First-principles data

Calculations on vacancy-compensated Y-doped Pca2₁ HfO2, Y on 6.25% of cation sites and vacancies on 1.56% of O sites (uniform cation-plane-crossing switching path through Pbcm (oxygen crosses), (111) film, ε_biax = 0%, one quasirandom Hf30Y2O63 cell) with LDA (remark: the same calculation in r2SCAN+rVV10 missed its lab check; real films switch at far lower fields) yield a forward intrinsic coercive field (maximum-slope estimate from the switching path) of 20.1 MV/cm and a homogeneous-switching coercive field from the path's steepest slope, backward of 19.1 MV/cm.
Calculations on a surface O atom (bonded to Ga, and to Si of the adsorbate; level with the adsorbate-free surface's top heavy atom) beside the adsorbed product of the step O-H* + Si2Cl6 → O-Si(SiCl3)Cl2* + HCl (SiCl3 = trichlorosilyl) on GaN(0001) slab with a mixed top termination of 75% Ga–OH and 25% Ga–H2O (0.95 nm⁻² coverage) with PBEsol ΔSCF on r2SCAN+rVV10 geometries (remark: its lab check passed, but had no case like this; the slab has an unscreened polarization field; the surface is metastable, as it has a lower form; the slab's own field lowers the top's lines by roughly 0.2 eV against the substrate's; the product may have lower forms) yield an O 1s binding energy (referenced to the vacuum level of the adsorbate-free surface, calibrated to one measured line) of 535.94 eV.
With HSE06 at r2SCAN's lattice, we obtain for C on O's site next to N on O's site in HfO2 (Pca21) (charge +1, at a 4-fold site of O, C1 symmetry, local vibrational mode: the only one, mainly a stretch of N-C) (remark: its lab check passed, but had no case like this) a harm. freq. of 1402 1/cm.
Calculations on Ag(111) slab, initially bare, with S surface coverage of 10.4 atoms per square nanometre (surface unit cell of 0.86 nm²) with r2SCAN+rVV10 (remark: a rebuilt layer, which a real surface needn't reach; this method missed its lab check on level shifts) yield a vacuum level relative to the Fermi level of 5.24 eV and a ΔΦ relative to the unmodified surface of 0.73 eV.
Calculations on an O atom (bonded to 4 In; 3.95 Å from the defect) at an O vacancy holding one H (charge +1; as H on metal; the missing O was bonded to 4 In; nearest metals In at 2.0 Å, In at 2.2 Å, In at 2.2 Å, In at 2.3 Å and Ga at 3.3 Å) in amorphous 3:2:1 indium-gallium-zinc oxide with r2SCAN (remark: not checked against measurements; a learned potential made the glass; without the cell's charged background, about 0.2 eV higher per unit of positive charge; with the core hole its sign may differ) yield an O 1s XPS binding energy shift (initial-state approximation) referenced to the mean of all O sites in the defect-free film of 0.04 eV and an initial-state O 1s core-level shift (CLS) from the same atom's binding energy in the pristine structure of 0.04 eV.
With HSE06-D3(BJ) on r2SCAN+rVV10 geometries, we obtain for one F atom on free-standing monolayer h-BN with a Stone–Wales defect (the two faces of the relaxed defect are inequivalent, one labelled upper) (remark: r2SCAN+rVV10 missed the one such barrier measured; bonds of the sheet break open; the atom heals the defect; partly strain, at r2SCAN+rVV10's lattice constant) a top-to-bottom penetration barrier from the landing site of 3.53 eV, a bottom-to-top penetration barrier from the landing site of 3.53 eV, a ΔE from the free atom to the saddle point for through-sheet diffusion of 0.32 eV, an energy at the through-sheet transition state with respect to half a F2 molecule of 1.08 eV and a ΔETS (permeation, pristine-sheet adatom reference) of 1.41 eV.
Calculations on the surface step Zr(CH3C(CH2)CH3)F3* → ZrF3* + CH3C(CH2)CH3* on ZrAl3(110) (D023 structure, Al-terminated) with r2SCAN+rVV10//rev-vdW-DF2 (remark: the same calculation in rev-vdW-DF2 missed its lab check) yield an Ea from the adsorbed reactant of 1.49 eV.
With r2SCAN+rVV10, we obtain for the reaction SiH3Cl(g) → SiH2Cl* + H* (dissociative adsorption) at neighbouring atoms of two dimers in one row (bare Ge and bare Ge) on 2×1 reconstruction of the clean Si(001) surface (surface cell area 2.36 nm²) (remark: this method missed its lab check on barriers; a state with two lone dangling bonds may have a lower, spin-polarized form) an Ea (relative to the adsorbed state) of 0.54 eV and an Ea,overall (largest energy increase from any state to a later one) of 0.54 eV.
With r2SCAN+rVV10, we obtain for the etch step (*Si)GeH2(OH) + HF(g) + H2O(g) → *SiH + GeH2F(OH)(g) + H2O(g) (HF breaking the last Ge-Si back bond, with H2O as the proton's relay) on Si(111) with a single hydrogen atom chemisorbed on each first-layer silicon atom (1.15 nm² supercell) (remark: the reference surface relaxed to a lower form) a Si–H distance of the newly created bond at the product geometry of 1.50 Å.
Calculations on an O atom (bonded to 1 Ga and 2 Zn; 3.55 Å from the defect) at an O vacancy (charge 0; the missing O was bonded to 3 Ga; nearest metals Ga at 1.5 Å, Ga at 1.6 Å, Ga at 2.3 Å, Ga at 3.4 Å and Ga at 3.4 Å) in amorphous gallium-zinc oxide (5:1 Ga:Zn) with LAK on r2SCAN geometries (remark: such values missed their lab check; a learned potential made the glass) yield a ¹⁷O quadrupole coupling C_Q (eQV_zz/h) of 4.77 MHz.
Calculations on Mn on C's site in C (Fd-3m) (net spin 1 μB at charge 0 and 0 μB at charge -1) with r2SCAN yield a mass-weighted structural difference ΔQ = (Σ mi ΔR_i²)^½ between charge states 0 and -1 of 0.17 amu^½ Å and a largest shift in atomic position between the relaxed 0 and -1 charge states of 0.01 Å.
With PBE0-D3(BJ)/SMD//B3LYP-D4 with no outer waters, we obtain for the aqueous conversion of [Ce(C2H6O7P2)(OH)(H2O)5]⁺ (dodecahedral, singlet, ligand bound by 2 phosphoryl O, protonated at alcohol O and phosphoryl O ×2) to [Ce(C2H5O7P2)(H2O)7]⁺ (tricapped trigonal prismatic, singlet, ligand bound by 2 phosphoryl O, protonated at alcohol O and phosphoryl O) (balanced by liquid water; ligand, in any protonation state: 1-hydroxyethane-1,1-diphosphonate) (remark: not checked against measurements) a standard Gibbs free energy change at 25 °C of 21.8 kJ mol⁻¹.
With r2SCAN+rVV10, we obtain for lone cadmium atom on a free-standing one-layer InSe membrane with one missing Se atom in the top face (adsorbed from below) (remark: this method missed its lab check) a signed height from the midplane of the layer, positive above of -5.39 Å.
Calculations on cleavage along a (111) plane doped with Bi at Cu sites in cubic Cu (Fm-3m, #225) (bismuth sheet concentration 2.01/nm², equivalent to 1 in every 9 primitive planar cells, neutral supercell, split at an interlayer distance of 2.06 Å) with r2SCAN (remark: not checked against measurements) yield a relaxed cleavage energy (sum over both faces) of 2.21 J m⁻².
Calculations on Si nitride Si-N scission by H3PO4 (Si(NH2)2(OH)-NHSiH3 cluster, aqueous phase) (microsolvated with 1 extra H2O, 1 mol·L⁻¹ etchant, associative (via adduct)) with r2SCAN-D4/SMD//B3LYP-D4 (remark: this method missed its lab check) yield a relative Gibbs energy of the pre-reactive complex (25 °C, separated reactants as zero) of -33.1 kJ mol⁻¹, a relative free energy ΔG of the adduct IM1 at 25 °C (separated reactants taken as zero) of -72.4 kJ mol⁻¹, a Gibbs free energy of TS2 (2 H transfers) relative to the separated reactants at 25 °C of -46.5 kJ mol⁻¹, a ΔG(IM2) relative to isolated reactants (adduct, T = 25 °C) of -51.6 kJ mol⁻¹, a free energy of the third activated complex (H transfer) relative to the sum of the individual reactant free energies at 25 °C of -39.6 kJ mol⁻¹ and a G_rel of the 3rd intermediate (adduct, T = 25 °C, zero at isolated reactants) of -53.5 kJ mol⁻¹.
Calculations on WSe2, 6 layers, stacked AbA BcB AbA CaC AbA BcB (registry given bottom first, anions in caps) with r2SCAN+rVV10 yield a vertical distance between the adjacent surface atomic planes of layers 1 and 2, counted from the bottom of 3.274 Å, a vertical distance between the adjacent surface atomic planes of layers 2 and 3, counted from the bottom of 3.265 Å, a vertical distance between the adjacent surface atomic planes of layers 3 and 4, counted from the bottom of 3.265 Å, a vertical distance between the adjacent surface atomic planes of layers 4 and 5, counted from the bottom of 3.265 Å and a vertical distance between the adjacent surface atomic planes of layers 5 and 6, counted from the bottom of 3.275 Å.
With r2SCAN-D4//ωB97X-D3(BJ), we obtain for the product complex of the gas-phase protolysis Ru(CH2CHCH2)2(cod) + HI → Ru(CH2CHCH2)(cod)I + CH3CHCH2 (singlet; cod: 1,5-cyclooctadiene) (remark: not checked against measurements) a ΔH_298 with respect to the isolated reactants of -74.4 kJ mol⁻¹.
With PBEsol, we obtain for Ba,Nb co-doped antipolar orthorhombic Pbca Hf0.5Zr0.5O2 with 6.25% Ba and 12.5% Nb on the cation sites (cell and ions relaxed to zero stress, single Hf13Zr13Nb4Ba2O64 SQS cell) (remark: not checked against measurements) a pseudocubic lattice parameter, shortest axis of 5.037 Å, a second-longest pseudocubic lattice parameter of 5.092 Å and a longest cell edge in the pseudocubic setting of 5.265 Å.
With PBEsol, we obtain for the band of the bend of OH bonded to Al (the lower in wavenumber of 2 such; one mode per cell) at the reacting site after the step O-H* + MoO2Cl2 → O-MoO2Cl* + HCl on (OH + H)/AlN(10-10) at full coverage (one OH atop each surface Al, one H atop each surface N) (0.9 nm² supercell) (remark: not checked against measurements; the product may have lower forms) an absolute IR intensity A per cell (E-field perpendicular to the surface) of 11 km/mol.
With r2SCAN, we obtain for vacancy-mediated migration of Au in cubic AlRu (Pm-3m, #221) (starting from Au_Al + V_Al, lowest-energy pair with Au moved to the Ru site) (remark: this method missed its lab check; a structure wasn't relaxed in its final electronic state; the lowest pair isn't fully relaxed; a lower, disordered structure isn't counted; an upper bound; the vacancy wasn't relaxed in its final electronic state) an activation energy of diffusion at a fixed vacancy concentration of 2.95 eV.
With rev-vdW-DF2, we obtain for solid Mg(C5Me5)(C2H12B2N)(thf) (C2H12B2N has SMILES [BH3-][N+]([BH3-])(C)C) (molecular crystal, space group P21/c, Z = 4 in the primitive cell) a ρ of 1.080 g/cm^3, a unique-axis lattice constant of 14.960 Å and a lowest zone-center optical phonon frequency of 25 1/cm.
Calculations on intact adsorbed BF3 on bare W(110) surface (0.88 nm⁻² coverage) with r2SCAN on r2SCAN+rVV10 geometries yield a work function after adsorption of 4.96 eV.
With PBEsol ΔSCF on r2SCAN+rVV10 geometries, we obtain for a C atom (bonded to H, 2 C and Mg; one of 5 alike) of adsorbed MgCp2 (with a ligand detached from its metal) on bare NiSi(010), in the setting Pnma, whose b is the shortest axis (coverage 0.89 per nm²) (remark: not checked against measurements; the thin slab distorts; the surface is metastable, as it has a lower form; partly dissociated, with a bond stretched by over 18%; at best metastable, as a reacted form is lower; a charge-transfer final state, so the main line may lie higher) a core-level C 1s binding-energy shift (relative to C bonded to H, 2 C and Mg in gaseous MgCp2, after adding the adsorbate-free surface's work function) of -0.93 eV.
With optB88-vdW//rev-vdW-DF2, we obtain for adsorbed Ru(CO)4 on the mixed Ru/Si-terminated (110) surface of CsCl-type RuSi with a precoverage of 5.1 Cl atoms per nm² (0.97 nm² surface supercell) (remark: the same calculation in rev-vdW-DF2 missed its lab check on clean surfaces; the layer rearranges into a higher form than its reference, and a lower one may exist; it may split as it lands) a shift in adsorption energy vs. the clean surface (positive if weaker) of 0.04 eV.
Calculations on an O atom (neighbours Ga at 1.98 Å (which has 6 O), In at 2.12 Å (5 O), In at 2.12 Å (5 O), Ga at 2.34 Å (5 O)) in amorphous indium-gallium oxide (1:2 In:Ga) (pristine, quenched model 2, 1 eV broadening, energies calibrated against the measured ZnO peak) with r2SCAN with a full core hole (remark: such values missed their lab check; a learned potential made the glass) yield an oxygen K-edge photoabsorption onset (defined by σ reaching 0.25 Mb) of 531.39 eV, an E_centroid (O K-edge XAS, 528–548 eV) of 538.69 eV, a 1st peak energy in O K-XANES (of 3 peaks) of 532.5 eV, an O K-edge absorption peak energy (2nd of 3 peaks) of 534.8 eV and an O K-edge absorption peak energy (3rd of 3 peaks) of 539.7 eV.
With r2SCAN, we obtain for an In atom (bonded to 5 O; 3.66 Å from the defect) at an O vacancy (charge +2; the missing O was bonded to 2 In and 1 Zn; nearest metals In at 2.4 Å, Zn at 2.5 Å, In at 2.6 Å, In at 3.3 Å and In at 3.6 Å) in amorphous In-Ga-Zn oxide (In:Ga:Zn = 10:1:1) (remark: such values missed their lab check, which had only other elements; a learned potential made the glass; the structure isn't a minimum in HSE06; includes a lasting rearrangement of the glass) an indium-115 quadrupolar coupling C_Q of 100 MHz and an EFG tensor asymmetry of 0.80.
Calculations on the etch step (*Ge)(*GeH)2Ge(CH3) + H2O(g) → (*Ge)(*GeH)Ge(CH3)(OH) + *GeH2 (H2O breaking the Ge-Ge chain bond) on Ge(110), with one H on each top Ge atom (1.36 nm² cell) with HSE06-D3(BJ)//r2SCAN+rVV10 (remark: its k-points omit Γ, so the gap may be too wide; the saddle covers only part of the step) yield a calculated gap between the highest occupied and lowest unoccupied levels of the thin slab at the TS, including surface states of 2.32 eV.
With r2SCAN, we obtain for an O atom (bonded to 2 In, 1 Ga and 1 Zn at 1.98 to 2.30 Å) in amorphous 2:1:3 indium-gallium-zinc oxide (quenched structure 3, no defects) (remark: such values missed their lab check; a learned potential made the glass) a ¹⁷O quadrupole coupling C_Q (eQV_zz/h) of -2.61 MHz and an EFG tensor asymmetry of 0.76.
With r2SCAN+rVV10, we obtain for the band of the rock of CH2 bonded to C and Ru (mixed with the twist of CH2 bonded to C and Ru; the 2nd highest in wavenumber of 3 such; one mode per cell) at the reacting site after the step Ru(dmbd)(CO)3 → Ru(dmbd)(CO)2* + CO (dmbd = 2,3-dimethylbutadiene) on α-Al2O3(0001) (hydroxylated, bridging OH: 15.3 nm⁻²) (1.4 nm² supercell) (remark: such values missed their lab check in r2SCAN+rVV10; the product may have lower forms) a harm. freq. of 818 1/cm.
Calculations on the band of the rock of CH3 bonded to N (mixed with the rock of CH3 bonded to C; the higher in wavenumber of 2 such; 2 modes per cell) at the reacting site before the step (O)2Hf(NEtMe)2* + H2O → (O)2Hf(NEtMe)(OH)* + HNEtMe (earlier: Hf(NEtMe)4 binds at O-H and loses NEtMe as HNEtMe, then the grafted group loses NEtMe as HNEtMe to another O-H) on OH-terminated amorphous SiO2 (4.1 OH nm⁻²) (1.5 nm² supercell) with r2SCAN+rVV10 (remark: one small patch, and a learned potential made the glass) yield a weight of the assigned motion in the band of 34 %.
With r2SCAN on HSE06 geometries, we obtain for the point defect Co_B in c-BN (charge -1, spin 3/2, about Td symmetry, nucleus: Co with 4 N at 1.82 Å, part of the defect and with the most spin) a spin density integrated over the atom's Voronoi cell of 2.273 electrons.
With harmonic transition-state theory on RPBE//rev-vdW-DF2, we obtain for SiH4* dissociation into SiH3* and H* on Si-terminated NbSi2(10-12) with 16.3 preadsorbed F atoms per nm² (1.53 nm² surface supercell) (remark: the layer has a lower arrangement that the search missed; the surface itself rearranges; the layer rearranges into a higher form than its reference, and a lower one may exist; may include a further rebuilding of the surface) a common logarithm of the reaction probability per surface collision from the gas phase at 300 °C, layer blocking not included of -22.9.